Simulation summary

crystal	system	functional	remark	C_Q(¹¹⁵In) [MHz]
amorphous InGaZnO4 (cooled at 270 K/ps)	In atom (bonded to 5 O; to 6 O without the defect; 2.49 Å from the defect) at an O vacancy holding one H (charge -1; as H on metal; the missing O was bonded to 2 In and 2 Ga; nearest metals Ga at 1.8 Å, Ga at 2.3 Å, In at 2.5 Å, Zn at 3.4 Å and In at 3.5 Å)	HSE06 on r2SCAN geometries	such values missed their lab check, which had only other elements; a learned potential made the glass; the structure isn't a minimum in HSE06; it may ionize in a larger cell; metals trap two of the electrons, and in HSE06 such forms are almost never as stable as charge +1; includes a lasting rearrangement of the glass; the sign means little, as η is near 1	187